DFT results

optB88-vdW gives a tetragonal PdIn2(010) slab [I4/mmm, no. 139] (3.7 Å film) a density of states within about 0.2 eV of the Fermi energy of 0.590 states/eV per atom.